Within r2SCAN+rVV10, the band of the wag of CH2 bonded to two C (mixed with the twist of CH2 bonded to C and N; rock of CH2 bonded to C and N; the lower in wavenumber of 2 such; one mode per cell) at the reacting site after the step O-H* + SiMe3(NC4H8) → O-SiMe2(NC4H8)* + CH4 on α-cristobalite SiO2(101) with 4.9 single silanols per nm² (1.6 nm² cell) (remark: not checked against measurements; the product may have lower forms) is found to have a per-cell infrared absorption intensity for light polarized normal to the surface of 5.9 km/mol.